CaZnSO in Pmm2; DFT (PBEsol); electron effective mass: 0.34 m_e
K<sub>5</sub>Na<sub>3</sub>O<sub>4</sub> in Imm2; DFT-LDA; electron effective mass: 0.32 m_e
BaSbAsO6 in P312; DFT (PBEsol); electron effective mass: 0.44 m_e
P<sub>2</sub>WO<sub>8</sub> in P-3m1; TASK; electron effective mass: 0.74 m_e